Computed values

## Br4InK2Na (space group P2/m, monoclinic), Tl_In, substituted fraction x = 1/4
LDA results
calculated largest Eg near the Fermi energy: 2.914 eV
calculated energy gap between occupied and unoccupied states: 2.914 eV

## Y4Ir2Pd (space group R-3m), (10-11) surface, 8.2 Å film
PBEsol results
vacuum work function: 2.8 eV

## O9Pb3Sn2Ti (space group P3m1, trigonal), In_Pb (site 3 of 3), substituted fraction x = 1/6
TASK results
remark: doubtful
net spin magnetic moment per cell: 1 μ_B
largest local magnetic moment (spin contribution): 0.469 μ_B

## Mo2O10TiV (space group P4, tetragonal)
PBEsol results
largest local magnetic moment (spin contribution): 0.765 μ_B

## Ti2TeSe6, sheet
HISS results
calculated largest Eg near the Fermi energy: 1.252 eV
calculated energy gap between occupied and unoccupied states: 1.252 eV

## Ba2MnO6Po (space group Fm-3m, cubic), Mn_i^×, 40-atom supercell
r²SCAN0 results
remark: not the ground state
net spin magnetic moment per cell: 17 μ_B
largest local magnetic moment (spin contribution): 3.769 μ_B

## ordered Hf1.5Zr0.5N (space group C2/m, monoclinic), O_N (next to 4 Hf and 2 Zr), substituted fraction x = 1/12
HSE06 results
density of electronic states g(E) within roughly 0.4 eV on either side of the Fermi level: 0.483 states/eV per atom

## ordered AgTe0.5S1.5 (space group Cc, monoclinic), Mn_Ag (site 1 of 2), substituted fraction x = 1/12
r2SCAN results
a-axis length: 6.851 Å
cell length b: 11.55 Å
cell parameter along the c axis: 7.942 Å
mean dopant–neighbour distance over the 4 closest atoms: 2.439 Å
ΔV_atom/V_atom: -1.236 %